r²SCAN ΔSCF on r²SCAN+rVV10 geometries run on β-Si3N4(0001) (6.0 NH2/nm², 6.0 NH/nm²), F atom (in F4H2MoN; bonded to Mo) of the adsorbed product of the step N-MoF5* + NH3 → N-MoF4(NH2)* + HF (earlier: MoF6 binds at N-H and loses F as HF), adsorbate coverage of 0.67 per nm² (remark: not checked against measurements; the product may have lower forms; less sure, as electrons probably drifted into a level that the hole pulls down) finished: core-level F 1s binding-energy shift (relative to F bonded to Mo in gaseous MoF6) = -6.20 eV, final-state (screening) part of the F 1s shift (relative to F bonded to Mo in gaseous MoF6) = -1.11 eV
PBEsol ΔSCF on r²SCAN geometries run on m-zirconium oxide, Ge_Zr-F_i, charge -3, atom: F with 3 Zr at 2.20 to 2.65 Å and 6 O at 2.32 to 2.75 Å, part of the defect (remark: such values missed their lab check, which had only other elements) finished: core-level F 1s binding-energy shift (relative to F on O's site at charge +1) = -2.40 eV
HSE06 ΔSCF on r²SCAN+rVV10 geometries run on hydroxylated MgO(111), with 13.1 bridging OH per nm², F atom (in C2F3O2; bonded to C; accepting an H bond from O; one of 3 alike) of the adsorbed product of the step OH* + CF3COOH → O2CCF3* + H2O, coverage 1.09 per nm² (remark: not checked against measurements; the product may have lower forms) finished: core-level F 1s binding-energy shift (relative to F bonded to C in gaseous CF3COOH) = -2.80 eV
HSE06 ΔSCF on r²SCAN geometries run on alpha-quartz silicon dioxide, F_O-V_O, charge -1, atom: F with 1 Si at 1.72 Å, part of the defect (remark: such values missed their lab check, which had only other elements) finished: core-level F 1s binding-energy shift (relative to F on O's site at charge +1) = -7.21 eV
HSE06 ΔSCF on r²SCAN+rVV10 geometries run on clean AlN(10-10) slab, F atom (bonded to Al of the surface; one of 2 alike) of reacted WF6 (split into F4W (on Al and N) and 2 × F (on Al)), adsorbate coverage of 1.08 per nm² (remark: not checked against measurements; other products may be lower) finished: core-level F 1s binding-energy shift (relative to F bonded to W in gaseous WF6) = -4.91 eV
PBEsol ΔSCF on r²SCAN+rVV10 geometries run on bare β-Ga2O3(010), F atom (in C5HF6O2; bonded to C; F-C 1.35 Å; one of 3 alike) of reacted hexafluoroacetylacetone (enol) (split into C5HF6O2 (on Ga and O) and H (on O)), coverage 0.73 per nm² (remark: not checked against measurements; the surface is metastable, as it has a lower form; other products may be lower) finished: core-level F 1s binding-energy shift (relative to F bonded to C in gaseous Hhfac, 1.35 Å from its heavy neighbour) = -1.11 eV
RPBE ΔSCF on r²SCAN+rVV10 geometries run on Ru(0001)-p(2×2)-O (θ = 1/4, hcp sites), F atom (in a molecule with no bond to the surface; bonded to Cl; F-Cl 1.70 Å) of intact adsorbed ClF3, adsorbate coverage of 0.99 per nm² (remark: not checked against measurements; partly dissociated, with a bond stretched by over 18%; at best metastable, as a reacted form is lower; a charge-transfer final state, so the main line may lie higher) finished: core-level F 1s binding-energy shift (relative to F bonded to Cl in gaseous ClF3, 1.61 Å from its heavy neighbour, after adding the adsorbate-free surface's work function) = -6.39 eV
r²SCAN ΔSCF on r²SCAN+rVV10 geometries run on clean m-HfO2(-111), F atom (in F5W; bonded to W; F-W 1.84 Å) of reacted WF6 (split into F5W (on Hf and O) and F (on Hf)), adsorbate coverage of 0.76 per nm² (remark: not checked against measurements; other products may be lower) finished: core-level F 1s binding-energy shift (relative to F bonded to W in gaseous WF6) = -3.35 eV, initial-state part of the F 1s shift (relative to F bonded to W in gaseous WF6) = -1.97 eV, final-state (screening) part of the F 1s shift (relative to F bonded to W in gaseous WF6) = -1.38 eV
RPBE ΔSCF on r²SCAN+rVV10 geometries run on Mo(110) surface with a 1/2 ML (2×1) oxygen overlayer in threefold sites, F atom (bonded to C; one of 3 alike) of intact adsorbed hexafluorobutadiene, adsorbate coverage of 0.89 per nm² (remark: not checked against measurements; a bond of the surface opens) finished: core-level F 1s binding-energy shift (relative to F bonded to C in gaseous C4F6, 1.31 Å from its heavy neighbour, after adding the adsorbate-free surface's work function) = -3.73 eV
RPBE ΔSCF on r²SCAN+rVV10 geometries run on clean (110) surface of tungsten, F atom (bonded to 2 W of the surface) of the adsorbed product of the step MoF6 → MoF5* + F*, adsorbate coverage of 0.88 per nm² (remark: not checked against measurements; the product may have lower forms) finished: core-level F 1s binding-energy shift (relative to F bonded to Mo in gaseous MoF6, after adding the adsorbate-free surface's work function) = -3.92 eV
PBEsol ΔSCF on r²SCAN+rVV10 geometries run on bare TiSi2 (001) substrate (C54 phase), F atom (bonded to H, and to Ti of the surface) of intact adsorbed HF, adsorbate coverage of 0.64 per nm² (remark: not checked against measurements; the thin slab distorts; the surface is metastable, as it has a lower form) finished: core-level F 1s binding-energy shift (relative to F bonded to H in gaseous HF, after adding the adsorbate-free surface's work function) = -3.79 eV
r²SCAN ΔSCF on r²SCAN+rVV10 geometries run on hydroxylated α-Al2O3(0001), with 15.3 bridging OH per nm², F atom (bonded to 2 Al of the surface) of reacted SnF4 (split into F3HOSn (with OH from the slab, on O) and F (on Al)), coverage 0.73 per nm² (remark: not checked against measurements; other products may be lower) finished: core-level F 1s binding-energy shift (relative to F bonded to Sn in gaseous SnF4) = -3.42 eV, initial-state part of the F 1s shift (relative to F bonded to Sn in gaseous SnF4) = -2.56 eV, final-state (screening) part of the F 1s shift (relative to F bonded to Sn in gaseous SnF4) = -0.86 eV
r²SCAN ΔSCF on r²SCAN+rVV10 geometries run on CoSi2(111) without adsorbates, its outer trilayer consisting of one Co plane between two Si planes, F atom (in F3S; bonded to S; one of 3 alike) of reacted SF6 (split into F3S (on Co) and 3 × F (on Si)), adsorbate coverage of 0.91 per nm² (remark: not checked against measurements; other products may be lower) finished: core-level F 1s binding-energy shift (relative to F bonded to S in gaseous SF6, after adding the adsorbate-free surface's work function) = -3.20 eV, initial-state part of the F 1s shift (relative to F bonded to S in gaseous SF6, after adding the adsorbate-free surface's work function) = 0.47 eV, final-state (screening) part of the F 1s shift (relative to F bonded to S in gaseous SF6, after adding the adsorbate-free surface's work function) = -3.67 eV
PBEsol ΔSCF on r²SCAN+rVV10 geometries run on bare NiAl(110), F atom (bonded to W, and to Al of the surface; F-W 2.07 Å, F-surface Al 1.86 Å; one of 2 alike) of intact adsorbed WF6, coverage 1.08 per nm² (remark: not checked against measurements; partly dissociated, with a bond stretched by over 18%; may be in another magnetic state; at best metastable, as a reacted form is lower) finished: core-level F 1s binding-energy shift (relative to F bonded to W in gaseous WF6, after adding the adsorbate-free surface's work function) = -3.28 eV
PBEsol ΔSCF on r²SCAN+rVV10 geometries run on clean NiSi(010) slab (Miller indices referred to the Pnma cell with b shortest), F atom (bonded to Si of the surface; one of 3 alike) of reacted ClF3 (split into Cl (on Si) and 3 × F (on Si)), adsorbate coverage of 0.89 per nm² (remark: not checked against measurements; the thin slab distorts; the surface is metastable, as it has a lower form; other products may be lower) finished: core-level F 1s binding-energy shift (relative to F bonded to Cl in gaseous ClF3, the mean over its unlike such atoms, after adding the adsorbate-free surface's work function) = -3.59 eV
r²SCAN ΔSCF on r²SCAN+rVV10 geometries run on bare Ir(111), F atom (in FN; bonded to N) of reacted NF3 (split into FN (on Ir) and 2 × F (on Ir)), coverage 0.98 per nm² (remark: not checked against measurements; other products may be lower) finished: core-level F 1s binding-energy shift (relative to F bonded to N in gaseous NF3, after adding the adsorbate-free surface's work function) = -5.24 eV, initial-state part of the F 1s shift (relative to F bonded to N in gaseous NF3, after adding the adsorbate-free surface's work function) = -0.89 eV, final-state (screening) part of the F 1s shift (relative to F bonded to N in gaseous NF3, after adding the adsorbate-free surface's work function) = -4.35 eV
HSE06 ΔSCF on r²SCAN geometries run on disilicon dinitride oxide (#36), F_O-P_Si, charge -2, atom: F with 1 Si at 1.59 Å, part of the defect (remark: such values missed their lab check, which had only other elements) finished: core-level F 1s binding-energy shift (relative to F on O's site at charge +1) = -4.26 eV
r²SCAN ΔSCF on r²SCAN+rVV10 geometries run on bare RuAl(110), F atom (bonded to Ta; F-Ta 1.88 Å) of intact adsorbed TaF5, coverage 1.00 per nm² (remark: not checked against measurements; a charge-transfer final state, so the main line may lie higher) finished: core-level F 1s binding-energy shift (relative to F bonded to Ta in gaseous TaF5, 1.84 Å from its heavy neighbour, after adding the adsorbate-free surface's work function) = -4.70 eV, final-state (screening) part of the F 1s shift (relative to F bonded to Ta in gaseous TaF5, 1.84 Å from its heavy neighbour, after adding the adsorbate-free surface's work function) = -2.55 eV
PBEsol ΔSCF on r²SCAN+rVV10 geometries run on clean TiN(100) slab, F atom (bonded to Ti of the surface) of reacted hexafluoroacetylacetone (enol) (split into C5H2F5O2 (on Ti) and F (on Ti)), adsorbate coverage of 0.86 per nm² (remark: not checked against measurements; other products may be lower) finished: core-level F 1s binding-energy shift (relative to F bonded to C in gaseous Hhfac, 1.34 Å from its heavy neighbour, after adding the adsorbate-free surface's work function) = -7.70 eV
r²SCAN ΔSCF on r²SCAN+rVV10 geometries run on clean (0001) surface of cobalt, F atom (in F5Mo; bonded to Mo, and to 2 Co of the surface; one of 2 alike) of the adsorbed product of the step MoF6 → MoF5* + F*, adsorbate coverage of 1.19 per nm² (remark: not checked against measurements; the product may have lower forms) finished: core-level F 1s binding-energy shift (relative to F bonded to Mo in gaseous MoF6, after adding the adsorbate-free surface's work function) = -4.33 eV, initial-state part of the F 1s shift (relative to F bonded to Mo in gaseous MoF6, after adding the adsorbate-free surface's work function) = -1.57 eV, final-state (screening) part of the F 1s shift (relative to F bonded to Mo in gaseous MoF6, after adding the adsorbate-free surface's work function) = -2.76 eV
HSE06 ΔSCF on r²SCAN geometries run on gallium(III) nitride, F_N-F_N, charge 0, atom: F with 2 Ga at 1.91 to 2.05 Å and 1 F at 2.46 Å, part of the defect (remark: such values missed their lab check, which had only other elements) finished: core-level F 1s binding-energy shift (relative to F on N's site at charge +2) = -2.35 eV
r²SCAN ΔSCF on r²SCAN+rVV10 geometries run on bare Cu(111), F atom (bonded to Mo; F-Mo 1.83 Å; one of 2 alike) of intact adsorbed MoF6, coverage 1.14 per nm² (remark: not checked against measurements; a charge-transfer final state, so the main line may lie higher) finished: core-level F 1s binding-energy shift (relative to F bonded to Mo in gaseous MoF6, after adding the adsorbate-free surface's work function) = -4.83 eV, final-state (screening) part of the F 1s shift (relative to F bonded to Mo in gaseous MoF6, after adding the adsorbate-free surface's work function) = -3.33 eV
PBEsol ΔSCF on r²SCAN+rVV10 geometries run on bare Al(111), F atom (in F5Mo; bonded to Mo, and to Al of the surface; one of 4 alike) of the adsorbed product of the step MoF6 → MoF5* + F*, coverage 0.91 per nm² (remark: not checked against measurements; the product may have lower forms) finished: core-level F 1s binding-energy shift (relative to F bonded to Mo in gaseous MoF6, after adding the adsorbate-free surface's work function) = -3.66 eV
HSE06 ΔSCF on r²SCAN+rVV10 geometries run on OH-covered 4H-SiC (0001) face (one OH per topmost silicon atom), F atom (bonded to B; accepting an H bond from O; one of 2 alike) of intact adsorbed BF3, adsorbate coverage of 1.02 per nm² (remark: not checked against measurements; an idealized termination) finished: core-level F 1s binding-energy shift (relative to F bonded to B in gaseous BF3) = -3.70 eV